Calculated properties

| crystal | space group | case | method | remark | result |
|---|---|---|---|---|---|
| otherwise H-covered Si(001)-2×1 | - | reaction B2H6(g) → BH3* + BH3(g) (dissociative adsorption; one BH3 stays on the C atom) at the two atoms of one dimer (bare Si and bare C), 2.36 nm² cell | HSE06-D3(BJ)//r2SCAN+rVV10 | not checked against measurements; other bonds change too | energy change on going from the separated reactants to the separated products -0.60 eV |
| NH₂/NH-terminated a-Si₃N₄ (4.3 NH₂ nm⁻², 4.3 NH nm⁻²) | - | F atom (in C5HF6O2, which has no bond to the surface; bonded to C; one of 6 alike) of reacted hexafluoroacetylacetone (enol) (split into C5HF6O2 (with no bond to the surface) and H (on N)), coverage 0.86 per nm² | r2SCAN ΔSCF on r2SCAN+rVV10 geometries | not checked against measurements; one small patch, and a learned potential made the glass; the surface is metastable, as it has a lower form; other products may be lower | F 1s core-electron binding energy (CEBE) shift referenced to an isolated Hhfac molecule (F attached to C, 1.35 Å from the adjacent heavy atom) -2.30 eV; initial-state part of the F 1s shift (relative to F bonded to C in gaseous Hhfac, 1.35 Å from its heavy neighbour) -1.51 eV; final-state (screening) part of the F 1s shift (relative to F bonded to C in gaseous Hhfac, 1.35 Å from its heavy neighbour) -0.79 eV |
| water-solvated [Ru(C₄H₄O₆)(H₂O)₃] complex | - | octahedral, singlet, ligand bound by 1 alcohol OH and 2 carboxyl O, protonated at alcohol O and coordinated alcohol O; ligand, in any protonation state: L-tartrate | B3LYP-D4/C-PCM with no outer waters | - | highest harmonic frequency 3809 cm^-1 |
| amorphous form of InGaZnO₄ | - | O atom (bonded to 2 In, 1 Ga and 1 Zn; 3.01 Å from the defect) at interstitial H (charge -1; as a hydroxyl; nearest metals Zn at 2.3 Å, Ga at 2.4 Å, Zn at 2.6 Å, Ga at 2.7 Å and Zn at 2.7 Å) | r²SCAN | not checked against measurements; a learned potential made the glass; the structure isn't a minimum in HSE06; it may ionize in a larger cell; metals trap two of the electrons, and in HSE06 such forms are almost never as stable as charge +1; includes a lasting rearrangement of the glass; without the cell's charged background, about 0.2 eV higher per unit of positive charge; with the core hole its sign may differ | initial-state ΔBE(O 1s) vs. the O mean in the defect-free film 0.46 eV; O 1s binding energy shift in the initial-state approximation, relative to the same atom without the defect -0.28 eV |
| reaction Mo(N(CH3)2)4(g) + 4 HI(g) → Mo(s) + 2 CH3NCH2(g) + 4 CH3I(g) + 2 NH3(g) | - | - | optB88-vdW//rev-vdW-DF2 | this method missed its lab check, putting depositions too far uphill | ΔE_elec of reaction -0.21 eV; thermodynamic driving force as ΔG of reaction at 200 °C, each gas at 1 bar -2.50 eV; thermodynamic driving force as ΔG of reaction at 300 °C, each gas at 1 bar -3.00 eV; thermodynamic driving force as ΔG of reaction at 400 °C, each gas at 1 bar -3.49 eV |
| a-SiO₂ with an OH site density of 4.1 sites/nm² | - | reaction O-H* + MoCl5 → O-MoCl4* + HCl at a full inhibitor layer of (tert-butyl)(dimethylamino)dimethylsilane (bound by SiMe2(tBu)(NMe2) + H* → SiC6H15* + C2H7N; 2.1 per nm²), less one molecule per cell,, 1.45 nm² cell, gas at 10 Pa | transition-state theory on rev-vdW-DF2//r2SCAN+rVV10 | not checked against measurements; one patch of a glass that a learned potential made; the slab has a lower form; with estimated vibrations | activation energy for reaction out of the adsorbed state from the Arrhenius equation at 400 °C 0.87 eV; log10 of the first-order rate constant for reaction of the adsorbed species, in s⁻¹, at 400 °C 6.7; base-10 logarithm of the reverse rate coefficient in s⁻¹ at 400 °C 7.2; Ea for desorption of the gaseous product (Arrhenius, 400 °C) 0.37 eV; log10 k_des (k_des in s⁻¹) for the gaseous product at 400 °C 11.6; base-10 logarithm of the reactive sticking coefficient, 400 °C -6.6 |
| adsorbate-free W(110) | - | C atom (bonded to 3 H and N; one of 6 alike) of intact adsorbed HfCp(NMe2)3, coverage 0.88 per nm² | RPBE ΔSCF on r2SCAN+rVV10 geometries | not checked against measurements | C 1s binding energy shift with respect to C bound to 3 H and one N in gaseous CpHf(NMe2)3 after addition of the adsorbate-free surface's work function -0.48 eV |
| the transition state of the gas-phase ligand exchange SiHCl3 + SiH2Cl2 → SiCl4 + SiH3Cl | - | singlet path | ωB97X-D3(BJ) | - | absolute value of the imaginary frequency 242 cm^-1; d(Si–Si) of the additional bond between the reactants 2.97 Å; Si-Si Mayer index, additional bond between the reaction partners 0.14; Hirshfeld group charge Q of the atoms originating from the first reactant -0.10 e |
| bulk ZnO (P63mc) in which aluminum occupies 6.25% of the zinc positions (impurity density 2.6×10²¹ cm⁻³) | - | periodic array of neutral dopants, at the undoped r2SCAN lattice, no spin-orbit coupling | r²SCAN | not checked against measurements | number of conduction electrons per impurity atom 1 |
| aqueous-phase Si–N bond cleavage by H2O, aided by ethylenediamine, in the SiN_x model cluster SiF₃-NHSiH₃ | - | 3 further explicit waters, etchant at 1 mol/L, associative path | ωB97M-V/SMD//B3LYP-D4 | this method missed its lab check; in ωB97M-V/SMD it lies below a neighboring minimum, so is no barrier from that side | ΔG_TS4 relative to the sum of the isolated reactants (H transfer, T = 25 °C) -20.4 kJ mol⁻¹; ΔG(TS5, Si-N breaking) at 25 °C relative to separated reactants -20.5 kJ mol⁻¹ |
| niobium(II) sulfide | P-6m2 | - | RPBE + Boltzmann transport with electron-phonon scattering | the same calculation in r2SCAN missed its lab check | electron-phonon resistivity at 295 K along [100] 25.2 uOhm cm; phonon-limited electrical resistivity along c at 295 K 14.1 uOhm cm; electron-phonon resistivity ρe-ph at 295 K (inverse of the orientationally averaged conductivity) 19.9 uOhm cm; EMFP at 295 K (ρλ product / phonon-limited resistivity) 4.03 nm |
| adsorbate-free Rh(111) | - | reacted SF6 (split into F3S (on Rh) and 3 × F (on Rh)), coverage 1.01 per nm² | r2SCAN on r2SCAN+rVV10 geometries | other products may be lower | surface work function in the presence of the adsorbate 5.68 eV |
| germanium | Fd-3m | ordered alloy with Sn substituting for 1 of 2 Ge atoms, neutral GeSn cell of symmetry F-43m, in tension along [111], other stresses relaxed | HSE06 on r2SCAN geometries | on a coarse k-mesh that may miss the band edges | E_LUMO − E_HOMO at the r²SCAN σ_max (0 in case of carrier doping by the impurity) 0.00 eV |
| Pca2_1 ZrO₂ (001) slab in vacuum (6 cation layers) | - | polar axis c, with 2 HF taken up on each face per 27 Å² cell, faces named by its polarization as cut | PBEsol on r2SCAN+rVV10 geometries | not checked against measurements; the film left that phase as it relaxed, and what it became depends on the search; sensitive to the arrangement of H | vacuum level difference between the polar faces (positive minus negative) 0.00 eV |
| tungsten monocarbide | P-6m2 | free-standing [2-1-10] nanowire (d = 0.85 nm), 16 atoms per repeat, as W8C8 | RPBE on rescaled r2SCAN geometries | not checked against measurements | E − E_bulk per atom at 0 K 1.135 eV atom⁻¹; excess energy per unit nominal surface area at 0 K 3.67 J/m² |
| bare Mo(110) versus β-Si3N4(0001) with 6.0 OH and 6.0 NH per nm² | - | initial uptake of MoCl5 after the inhibitor acetylacetone (enol) (100 Pa; a layer with a one-molecule gap in each cell wherever it stays), precursor at 10 Pa | transition-state theory on r2SCAN+rVV10 (no better than guessing on published processes) | this method missed its lab check on sticking probabilities; first steps on ideal surfaces, not a film's selectivity; the limits are for a further step that takes 1 s or no time; the slab has a lower form; this approach missed its lab check on selectivity; uptake on Mo(110) may be too high; uptake on hydroxylated Si3N4 may be too high | lower-bound log₁₀ uptake-rate ratio, Mo(110)/hydroxylated Si₃N₄, at 250 °C 0.0; upper limit of lg of the ratio of uptake rates, Mo(110) over hydroxylated Si₃N₄, at 250 °C 4.8 |
| gas-phase dissociative electron attachment e⁻ + SiF(OEt) → Si(OEt) + F⁻ | - | - | PBE0-D3(BJ)//ωB97X-D3(BJ) | not checked against measurements | thermodynamic threshold (T = 0 K) 3.07 eV |
| Co(CH₂CCH₂)(CO)* on Co(0001) | - | - | RPBE//rev-vdW-DF2 | the same calculation in rev-vdW-DF2 missed its lab check | ΔEf [Co(s), CH₄(g), H₂O(g), H₂(g) reference] 6.31 eV |
| wurtzite Al0.75Sc0.25N with Si on 12.5% of the cation sites and compensating vacancies on 4.17% of the cation sites | - | stress-free, one quasi-random Al28Sc12Si6N48 cell, lowest unconstrained path found for polarization reversal in 48 formula units | r²SCAN | not checked against measurements | switching barrier Eb 63.6 meV per formula unit |
| CH₃C(CH)C(CH₂)(CH₃)O* + O* → CH₃C(C)C(CH₂)(CH₃)O* + OH* step on the (0001) surface of Ru | - | - | RPBE//rev-vdW-DF2 | not checked against measurements | ΔE of reaction with adsorbates at infinite separation 0.12 eV |
| a single Ru adatom on Cu(100) with Ga in a quarter of its top layer | - | - | GGA-PBEsol | the same calculation in r2SCAN+rVV10 missed its lab check on metal adatoms; the added element's arrangement is assumed | adsorption energy referenced to the isolated gas-phase atom (negative if bound) -4.747 eV |
| a-In–Ga–Zn–O with cation ratio In:Ga:Zn = 5:1:3 | - | O atom (bonded to 1 In and 3 Zn at 1.91 to 2.12 Å), defect-free, quenched sample 1 | r2SCAN with semicore states | such values missed their lab check; a learned potential made the glass | electric quadrupole coupling constant C_Q of the O-17 nucleus 2.12 MHz |
| bare Si(100), with buckled dimers (p(2×2)) versus amorphous Si3N4 with 4.3 NH2 and 4.3 NH per nm² | - | initial uptake of GeH4 with no inhibitor, precursor at 10 Pa | transition-state theory on optB88-vdW//r2SCAN+rVV10 (no better than guessing on published processes) | r2SCAN+rVV10 missed its lab check on sticking probabilities; first steps on ideal surfaces, not a film's selectivity; one patch of a glass that a learned potential made; the limits are for a further step that takes 1 s or no time; the slab has a lower form; this approach missed its lab check on selectivity; uptake on bare Si may be too low | lower bound on log10 of the uptake rate on bare silicon relative to Si₃N₄ at 400 °C 5.7; lower bound on log10 of the uptake rate on bare silicon relative to Si₃N₄ at 500 °C 5.0; lower bound on log10 of the uptake rate on bare silicon relative to Si₃N₄ at 600 °C 3.8; upper bound on log10 of the ratio of the uptake rate on bare Si to that on Si₃N₄ at 400 °C 12.6; upper bound on log10 of the ratio of the uptake rate on bare Si to that on Si₃N₄ at 500 °C 11.0; upper bound on log10 of the ratio of the uptake rate on bare Si to that on Si₃N₄ at 600 °C 9.2 |
| Pca2_1 HfO₂ (001) slab in vacuum (6 cation layers) | - | polar axis c, with 1 NH3 taken up on each face per 26 Å² cell, faces named by its polarization as cut | HSE06 on r2SCAN+rVV10 geometries | not checked against measurements; the film left that phase as it relaxed, and what it became depends on the search; rough, as the bare film leaves this phase | reaction energy per NH₃ taken up by the bare film (negative if exothermic) -0.820 eV |
| In-Zn-O in the amorphous phase (In:Zn at. ratio 1:1) | - | O atom (bonded to 2 In and 2 Zn; 2.82 Å from the defect) at an O vacancy holding one H (charge -1; as H on metal; the missing O was bonded to 1 In and 3 Zn; nearest metals Zn at 1.8 Å, Zn at 2.1 Å, In at 2.2 Å, Zn at 2.4 Å and Zn at 3.3 Å) | r²SCAN | such values missed their lab check; a learned potential made the glass; it may ionize in a larger cell; metals trap two of the electrons, and in HSE06 such forms are almost never as stable as charge +1 | electric quadrupole coupling constant C_Q of the O-17 nucleus -2.66 MHz; quadrupole asymmetry parameter η 0.22 |
| the reaction CCCCC* → CCC* + C2* on Al/Ir-terminated IrAl(110) | - | - | harmonic transition-state theory on r2SCAN+rVV10//rev-vdW-DF2 | the same calculation in rev-vdW-DF2 missed its lab check on barriers | log10 k_fwd (s⁻¹) at 200 °C -0.3; log10 k_fwd (s⁻¹) at 300 °C 1.9; log10 k_fwd (s⁻¹) at 400 °C 3.4; log₁₀(k_−1/s⁻¹), reverse step, per site with θ = 1 for each reacting adsorbate, T = 300 °C 0.1 |
| gaseous SnMe2(NH2)⁺ | - | singlet, cation of: amidodimethyltin | ωB97X-D3(BJ) | - | vibrational zero-point energy 2.691 eV |
| reaction Ir(EtCp)(cod)* → Ir(cyclo[CCH2CH2CHCHCH2CH2CH])(EtCp)* + H* on Si-terminated IrSi(011) (axes b < a < c) | - | cod: 1,5-cyclooctadiene | RPBE//rev-vdW-DF2 | this method puts whole depositions too far uphill | ΔE of reaction with adsorbates at infinite separation -0.21 eV |
| gas-phase DEA pathway of InF(OH) with InF⁻ as the ionic fragment and OH as the neutral fragment | - | - | ωB97M-V//ωB97X-D3(BJ) | not checked against measurements | thermodynamic threshold (T = 0 K) 1.30 eV |
| Pca2₁ HfO₂ with 6.25% Ti on the cation sites | - | (111) film at +2% biaxial strain, one quasi-random Hf30Ti2O64 cell, uniform polarization reversal with oxygen crossing the cation planes, through Pbcm | HSE06 on r2SCAN+rVV10 geometries | - | calculated band gap (at the transition state) 4.59 eV |
| 2H-WS₂ (space group P63/mmc) with Br replacing 1.56% of the S atoms (5.7×10²⁰ cm⁻³) | - | bulk layered crystal, periodic array of neutral dopants, at the undoped r2SCAN+rVV10 lattice, no spin-orbit coupling | r2SCAN on r2SCAN+rVV10 geometries | the same calculation in HSE06 missed its lab check | calculated change in Eg on adding as many electrons to the undoped host in jellium -0.002 eV |
| α-germanium monotelluride | - | lanthanum incorporated on the germanium sublattice | DD-RSH-CAM + a hydrogenic model with r2SCAN's band mass | spin-orbit coupling matters here, and is left out; less sure for a partly filled d or f shell; this method missed its lab check | (+/0) defect level above the top of the valence band 0.55 eV; donor ionization energy (+/0) 0.00 eV |